Simulation summary

| Crystal | Case | Method | Remark | Energy relative to the polar orthorhombic Pca2_1 film [meV per formula unit] |
|---|---|---|---|---|
| orthorhombic Hf0.5Zr0.5O2 (space group Pbca, antipolar) | clamped to the polar phase's (111) plane at -3% biaxial strain, in its own lowest orientation, one quasi-random Hf16Zr16O64 cell | HSE06 on r²SCAN+rVV10 geometries | not checked against measurements | -20.9 |
| antipolar Pbca-ZrO2 with 6.25% of the host cations replaced by titanium | clamped to the polar phase's (111) plane at -2% biaxial strain, in its own lowest orientation, one quasi-random Zr30Ti2O64 cell | r²SCAN+rVV10 | not checked against measurements | -20.8 |
| antipolar orthorhombic (Pbca) Hf0.5Zr0.5O2 with Gd on 6.25% of the cation sites and compensating vacancies on 1.56% of the O sites | clamped to the polar phase's (111) plane at 0% biaxial strain, in its own lowest orientation, one quasi-random Hf15Zr15Gd2O63 cell | r²SCAN+rVV10 | not checked against measurements | -12.4 |
| Pca2₁ HfO2 with 3.12% Mg on cation sites, compensated by vacancies on 1.56% of O sites | clamped to the polar phase's (001) plane at -2% biaxial strain, in its own lowest orientation, one quasi-random Hf31MgO63 cell | r²SCAN+rVV10 | not checked against measurements | -25.6 |
| Sr-substituted Pbca ZrO2 (antipolar orthorhombic), Sr/(all cations) = 3.12%, compensating O vacancy site fraction = 1.56% | clamped to the polar phase's (001) plane at +1% biaxial strain, in its own lowest orientation, one quasi-random Zr31SrO63 cell | HSE06 on r²SCAN+rVV10 geometries | not checked against measurements | -10.9 |
| orthorhombic Pca2₁ HfO2 | clamped to the polar phase's (001) plane at +2% biaxial strain, in its own lowest orientation | r²SCAN+rVV10 | not checked against measurements | -13.2 |
| HfO2 (Pbcn, SG 60) with aluminum at 6.25% of cation sites, charge neutrality being kept by oxygen vacancies at 1.56% of oxygen sites | clamped to the polar phase's (001) plane at 0% biaxial strain, in its own lowest orientation, one quasi-random Hf30Al2O63 cell | DFT-PBEsol | not checked against measurements | 67.7 |
| Y-substituted Pbca ZrO2 (antipolar orthorhombic), Y/(all cations) = 6.25%, compensating O vacancy site fraction = 1.56% | clamped to the polar phase's (111) plane at -2% biaxial strain, in its own lowest orientation, one quasi-random Zr30Y2O63 cell | r²SCAN+rVV10 | not checked against measurements | -10.2 |